Simulation summary

gaseous GeHMe2Cl (name: chlorodimethylgermane) was studied in binary-encounter-Bethe (BEB) theory on G0W0 levels//ωB97X-D3(BJ) (remark: not checked against measurements), where its total electron-impact ionization cross section Q_ion(100 eV) equals 13.1 Å², its total electron-impact ionization cross section Q_ion(200 eV) equals 9.97 Å², its total electron-impact ionization cross section Q_ion(500 eV) equals 5.67 Å² and its total electron-impact ionization cross section Q_ion(1000 eV) equals 3.39 Å².

Within binary-encounter-Bethe (BEB) theory on G0W0 levels//ωB97X-D3(BJ), gaseous RuFCl3 (name: trichlorofluororuthenium) (remark: not checked against measurements; a ground state's spin is unsure) is found to have a total electron-impact ionization cross section Q_ion(100 eV) of 15.7 Å², a total electron-impact ionization cross section Q_ion(200 eV) of 12.8 Å², a total electron-impact ionization cross section Q_ion(500 eV) of 7.62 Å² and a total electron-impact ionization cross section Q_ion(1000 eV) of 4.65 Å².

Within binary-encounter-Bethe (BEB) theory on G0W0 levels//ωB97X-D3(BJ), gaseous 2-C4F8 (name: (E)-octafluoro-2-butene) (remark: not checked against measurements) is found to have a total electron-impact ionization cross section Q_ion(100 eV) of 14.8 Å², a total electron-impact ionization cross section Q_ion(200 eV) of 13.8 Å², a total electron-impact ionization cross section Q_ion(500 eV) of 9.22 Å² and a total electron-impact ionization cross section Q_ion(1000 eV) of 5.91 Å².

Within binary-encounter-Bethe (BEB) theory on G0W0 levels//ωB97X-D3(BJ), gaseous BCl2Br (name: bromodichloroborane) (remark: not checked against measurements) is found to have a total electron-impact ionization cross section Q_ion(100 eV) of 11.7 Å², a total electron-impact ionization cross section Q_ion(200 eV) of 8.94 Å², a total electron-impact ionization cross section Q_ion(500 eV) of 5.07 Å² and a total electron-impact ionization cross section Q_ion(1000 eV) of 3.03 Å².

Within binary-encounter-Bethe (BEB) theory on G0W0 levels//ωB97X-D3(BJ), gaseous SnF2Br (name: bromodifluorotin) (remark: not checked against measurements) is found to have a total electron-impact ionization cross section Q_ion(100 eV) of 9.42 Å², a total electron-impact ionization cross section Q_ion(200 eV) of 7.70 Å², a total electron-impact ionization cross section Q_ion(500 eV) of 4.66 Å² and a total electron-impact ionization cross section Q_ion(1000 eV) of 2.86 Å².

gaseous AsF2Br (name: bromodifluoroarsine) was studied in binary-encounter-Bethe (BEB) theory on G0W0 levels//ωB97X-D3(BJ) (remark: not checked against measurements), where its total electron-impact ionization cross section Q_ion(100 eV) equals 9.21 Å², its total electron-impact ionization cross section Q_ion(200 eV) equals 7.57 Å², its total electron-impact ionization cross section Q_ion(500 eV) equals 4.60 Å² and its total electron-impact ionization cross section Q_ion(1000 eV) equals 2.83 Å².

gaseous ZrO(OH)2 (name: dihydroxooxozirconium) was studied in binary-encounter-Bethe (BEB) theory on G0W0 levels//ωB97X-D3(BJ) (remark: not checked against measurements), where its total electron-impact ionization cross section Q_ion(100 eV) equals 10.6 Å², its total electron-impact ionization cross section Q_ion(200 eV) equals 8.95 Å², its total electron-impact ionization cross section Q_ion(500 eV) equals 5.51 Å² and its total electron-impact ionization cross section Q_ion(1000 eV) equals 3.41 Å².

gaseous MoHF4 (name: tetrafluorohydridomolybdenum) was studied in binary-encounter-Bethe (BEB) theory on G0W0 levels//ωB97X-D3(BJ) (remark: not checked against measurements), where its total electron-impact ionization cross section Q_ion(100 eV) equals 9.35 Å², its total electron-impact ionization cross section Q_ion(200 eV) equals 8.53 Å², its total electron-impact ionization cross section Q_ion(500 eV) equals 5.61 Å² and its total electron-impact ionization cross section Q_ion(1000 eV) equals 3.57 Å².